{"formula": "amorphous InGaZnO4 (cooled at 270 K/ps)", "case": "In atom (bonded to 6 O at 2.07 to 2.62 Å), defect-free, quenched sample 4", "xc": "LAK on r2SCAN geometries", "remark": "such values missed their lab check, which had only other elements; a learned potential made the glass", "quadrupole coupling C_Q of ¹¹⁵In [MHz]": 286}